r2SCAN ΔSCF on r2SCAN+rVV10 geometries gives a surface O atom (bonded to H and Zn, and to C of the adsorbate; donating an H bond to O; 0.6 Å above the adsorbate-free surface's top heavy atom) beside intact adsorbed HCOOH on hydroxylated (0001) surface of wurtzite ZnO with 5.6 bridging OH groups per nm² (coverage 0.92 per nm²) (remark: the slab has an unscreened polarization field; at best metastable, as a reacted form is lower; a bond of the surface opens) a final-state contribution to the O 1s core-level shift relative to the substrate peak of 1.27 eV.